Crystal & Space group & Case & Theory & Remark & Volume per atom [Å³/atom] \\
\hline
Al4 Cu2 Ni1 Pt1 & Pmmm & +2% biaxial strain in the (001) plane & MACE-MPA-0 (machine-learned potential) & doubtful: it relaxed to a cell whose proportions differ from the given one's by over 8% & 13 \\